Computed values

At the HSEsol level, AlTlCu₂SeS₃ (space group P1) shows an enthalpy of mixing ΔH_mix from the I-4 end members Cu₂TlAlSe₄ and Cu₂TlAlS₄ of 3.295 meV atom⁻¹.